r2SCAN run on Sr2Zn3O5 [Amm2] finished: formation energy = -2.08 eV atom⁻¹